formula, space group, system, method, result
trigonal S2 Se2 W1 Zr1, P3m1, +0.8% biaxial strain parallel to (0001), HSE06, mean density of states in a window of roughly ±0.2 eV centred on E_F 0.207 states/eV per atom
orthorhombic vanadium monoboride, Pnma, -, HSE06, mean density of states in a window of roughly ±0.2 eV centred on E_F 0.164 states/eV per atom
orthorhombic Co1 Hf1 Ni1 Ti1, Amm2, -, r2SCAN, mean density of states in a window of roughly ±0.2 eV centred on E_F 0.802 states/eV per atom; average band velocity magnitude at E_F 2.626 10⁵ m/s
orthorhombic Nb1 Sn1 Ti2, Ama2, -, AM05, mean density of states in a window of roughly ±0.2 eV centred on E_F 1.605 states/eV per atom
HfPd6Zn, P4/mmm, +1.5% biaxial strain in the (001) plane, WC, mean density of states in a window of roughly ±0.2 eV centred on E_F 0.811 states/eV per atom
hexagonal Cu2 Ge1 Mg4 Sn1, P-6m2, -, HSE06, mean density of states in a window of roughly ±0.2 eV centred on E_F 0.274 states/eV per atom
tetragonal Hf1 La1 Pd2, P4/mmm, -, LDA, mean density of states in a window of roughly ±0.2 eV centred on E_F 0.922 states/eV per atom
SrZn5, P6/mmm, on the lattice of SrPt5, r²SCAN-L, mean density of states in a window of roughly ±0.2 eV centred on E_F 0.382 states/eV per atom
tetragonal Ni1 Ta1, P4/nmm, "+1.5% (001) biaxial strain, out-of-plane dimension fixed", LDA, mean density of states in a window of roughly ±0.2 eV centred on E_F 0.579 states/eV per atom; average band velocity magnitude at E_F 4.287 10⁵ m/s; E(ε) − E(0) 9.851 meV per atom; mean in-plane stress σ_∥ (positive = tensile) 7.425 GPa
tetragonal Ge2 Ni2 Pd1 Pt1, P4mm, -, MS-B86bl, mean density of states in a window of roughly ±0.2 eV centred on E_F 0.190 states/eV per atom
orthorhombic C1 Hf1 N3 V3, Amm2, -, HSE06, mean density of states in a window of roughly ±0.2 eV centred on E_F 0.343 states/eV per atom
MoCo2, Cmcm, at 10 GPa, r²SCAN+rVV10+SOC, mean density of states in a window of roughly ±0.2 eV centred on E_F 0.969 states/eV per atom